First-principles data

Ga$_3$Sn (Cmcm)
functional: r2SCAN meta-GGA
density: 6.63 g/cm³